| Compound | Space group | System | Functional | Remark | Substitution energy [eV] |
|---|---|---|---|---|---|
| 2H-BaNiO3 | P63/mmc | Si substituting for Ni, 1 in 6 | r²SCAN | - | -5.61 |
| SnTl2MgS4 | I-42m | Ti replacing Sn, 1 in 4 | PBEsol | - | -2.39 |
| Al4Ga2N3P3 | P3m1 | Sn replacing Ga (4-fold site), 1 in 8 | HSE06 | doubtful | 2.22 |
| Sr3Ag2Zn2P4 | P-3m1 | Sb substituting for P (3-fold site), 1 in 12 | vdW-DF2 | doubtful: it includes the strain energy of another functional's geometry | 0.67 |